First-principles data

| crystal | space group | system | theory | remark | result |
|---|---|---|---|---|---|
| Cd2SnGeP3As | Cm | - | PBEsol | - | calculated band gap 0.00 eV |
| Cd6S2SeTe3 | P3m1 | +1% uniaxial strain along [0001] | HSE06 | - | calculated smallest direct gap 0.914 eV; energy relative to the unstrained cell 0.492 meV/atom; uniaxial stress, positive in tension 0.609 GPa |
| Cd5ZnSe4Te2 | P3m1 | - | PBEsol | - | elastic constant C44 12.49 GPa; Poisson's ratio (Hill average) 0.364; longitudinal speed of sound in a polycrystal 3.449 km/s; transverse speed of sound in a polycrystal 1.595 km/s; elastic Debye temperature 173.7 K |
| BaCu2O2 | I41/amd | +2% strain along the [100] axis, no transverse cell relaxation | r²SCAN | - | hole mass (harmonic mean over directions) 0.993 m_e; energy relative to the unstrained cell 1.743 meV/atom; uniaxial stress, positive in tension 1.964 GPa |
| ZrSnS2Se2 | Cm | -3% biaxial strain parallel to (010) | PET-MAD-S 1.6 (machine-learned potential) | - | volume 24.5 Å³ per atom |
| Sr3BiO6 | R-3 | -1% uniaxial strain along [0001] | r²SCAN | doubtful: the average over energy may be far from the value at the Fermi level itself, and can even change the other way | density of states within about 0.2 eV of the Fermi level 1.224 states/eV per atom |
| NaAuSe | Cmme | - | MACE-MPA-0 (machine-learned potential) | without LO-TO splitting | highest zone-center phonon frequency 225 cm⁻¹ |
| Cu2FeGaSe4 | I-42m | - | PBEsol | - | volume 20.9 Å³ per atom |